Calculated properties

At the r2SCAN level, the (100) surface plane of intermetallic Ti4Al (Imma) (8.8 Å thick) shows a mean NN distance of 2.671 Å, a height difference between the highest and lowest nuclei in the film of 6.715 Å and a minimum atomic pair distance r_min of 2.553 Å.

According to r2SCAN, the (11-20) surface of BaPtGa2 (R-3m) (8.6 Å film) has a mean NN distance of 2.743 Å, a height difference between the highest and lowest nuclei in the film of 7.097 Å and a minimum atomic pair distance r_min of 2.498 Å.

At the r2SCAN level, the (100) surface plane of intermetallic LaY2In (I-4m2) (4.8 Å thick) shows a mean NN distance of 3.225 Å, a height difference between the highest and lowest nuclei in the film of 3.087 Å and a minimum atomic pair distance r_min of 3.101 Å.

At the r2SCAN level, the (10-10) surface plane of magnesium yttrium platinum silicide Mg3Y3PtSi2 (P-62m) (6.2 Å thick) shows a mean NN distance of 2.783 Å, a height difference between the highest and lowest nuclei in the film of 4.982 Å and a minimum atomic pair distance r_min of 2.698 Å.

According to HSE06, the (10-10) surface plane of vanadium molybdenum fluoride VMoF6 (R-3) (7.4 Å thick) has a mean NN distance of 1.915 Å, a height difference between the highest and lowest nuclei in the film of 8.614 Å and a minimum atomic pair distance r_min of 1.729 Å.

At the r2SCAN level, the (110) surface of ZrPd2In (Fm-3m) (6.9 Å film) shows a mean NN distance of 2.764 Å, a height difference between the highest and lowest nuclei in the film of 4.699 Å and a minimum atomic pair distance r_min of 2.734 Å.

At the r2SCAN level, the (101) surface plane of titanium aluminum antimonide Ti5AlSb2 (I4/mcm) (9.2 Å thick) shows a mean NN distance of 2.720 Å, a height difference between the highest and lowest nuclei in the film of 7.935 Å and a minimum atomic pair distance r_min of 2.633 Å.

According to r2SCAN, the (110) surface plane of gold copper silicide AuCuSi (F-43m) (4.0 Å thick) has a mean NN distance of 2.423 Å, a height difference between the highest and lowest nuclei in the film of 2.079 Å and a minimum atomic pair distance r_min of 2.416 Å.